First-principles data

An O atom (bonded to 3 In and 1 Zn; 3.62 Å from the defect) at interstitial H (charge +1; as a hydroxyl; nearest metals Ga at 2.5 Å, In at 2.7 Å, Ga at 2.8 Å, Zn at 2.8 Å and In at 2.9 Å) in In-Ga-Zn oxide (amorphous, 2:2:1 metal atomic ratio) was studied in DFT-r2SCAN (remark: such values missed their lab check; a learned potential made the glass), where its quadrupole coupling C_Q of ¹⁷O equals -2.57 MHz and its field-gradient asymmetry η equals 0.55.
An O atom (bonded to 1 Ga and 2 Zn; 2.89 Å from the defect) at an O vacancy (charge 0; the missing O was bonded to 1 In and 3 Zn; nearest metals Zn at 1.6 Å, Zn at 1.8 Å, In at 1.9 Å, Zn at 2.5 Å and Ga at 3.3 Å) in InGaZnO₄ in the amorphous phase was studied in DFT-r2SCAN (remark: such values missed their lab check; a learned potential made the glass), where its quadrupole coupling C_Q of ¹⁷O equals 5.49 MHz and its field-gradient asymmetry η equals 0.47.
Within HSE06 on r2SCAN geometries, an O atom (bonded to 3 In and 1 Ga; 2.78 Å from the defect) at an O vacancy holding two H (charge +2; as one H on metal and a hydroxyl; the missing O was bonded to 2 In, 1 Ga and 1 Zn; nearest metals Zn at 2.0 Å, Ga at 2.1 Å, In at 2.5 Å, In at 2.9 Å and Ga at 3.2 Å) in In-Ga-Zn oxide (amorphous, 1:2:1 metal atomic ratio) (remark: such values missed their lab check; a learned potential made the glass) is found to have a quadrupole coupling C_Q of ¹⁷O of 2.06 MHz.
An O atom (bonded to 1 In and 3 Zn; 2.82 Å from the defect) at an O vacancy holding one H (charge -1; as H on metal; the missing O was bonded to 4 Zn; nearest metals Zn at 1.8 Å, Zn at 1.9 Å, Zn at 2.4 Å, Zn at 2.6 Å and Zn at 3.2 Å) in amorphous In-Zn oxide (In:Zn = 1:5) was studied in HSE06 on r2SCAN geometries (remark: such values missed their lab check; a learned potential made the glass; it may ionize in a larger cell; metals trap two of the electrons, and in HSE06 such forms are almost never as stable as charge +1), where its quadrupole coupling C_Q of ¹⁷O equals -1.80 MHz.
An O atom (bonded to 2 In and 1 Zn; 2.62 Å from the defect) at an O vacancy holding two H (charge 0; as two H on metals; the missing O was bonded to 4 In; nearest metals In at 2.1 Å, In at 2.2 Å, In at 2.6 Å, In at 2.6 Å and In at 3.3 Å) in In-Ga-Zn oxide (amorphous, 4:2:3 metal atomic ratio) was studied in HSE06 on r2SCAN geometries (remark: such values missed their lab check; a learned potential made the glass), where its quadrupole coupling C_Q of ¹⁷O equals 4.77 MHz.
Within LAK on r2SCAN geometries, an O atom (bonded to 1 In, 2 Ga and 1 Zn; 2.53 Å from the defect) at interstitial H (charge -1; as a hydroxyl; nearest metals Zn at 2.5 Å, Zn at 2.6 Å, In at 2.6 Å, In at 2.8 Å and Ga at 2.8 Å) in amorphous In-Ga-Zn oxide (In:Ga:Zn = 2:1:1) (remark: such values missed their lab check; a learned potential made the glass; metals trap two of the electrons, and in HSE06 such forms are almost never as stable as charge +1; includes a lasting rearrangement of the glass; the sign means little, as η is near 1) is found to have a quadrupole coupling C_Q of ¹⁷O of 3.58 MHz.
An O atom (bonded to 1 In, 2 Ga and 1 Zn; to 2 In and 1 Ga without the defect; 2.12 Å from the defect) at an O vacancy holding one H (charge -1; as H on metal; the missing O was bonded to 2 Ga and 1 Zn; nearest metals Zn at 1.9 Å, Ga at 2.0 Å, Ga at 2.7 Å, Ga at 3.2 Å and In at 3.4 Å) in amorphous In-Ga-Zn oxide (In:Ga:Zn = 1:3:2) was studied in HSE06 on r2SCAN geometries (remark: such values missed their lab check; a learned potential made the glass; metals trap two of the electrons, and in HSE06 such forms are almost never as stable as charge +1; the sign means little, as η is near 1), where its quadrupole coupling C_Q of ¹⁷O equals 2.80 MHz.